Computed values

r²SCAN+rVV10 run on K₂Mn₃S₄ (C2/m, monoclinic) finished: maximum magnetic moment on an individual atom = 4.00 μ_B, J_s = 0.00 T, energy by which FM order is favored over the best competing order = -303 meV per magnetic atom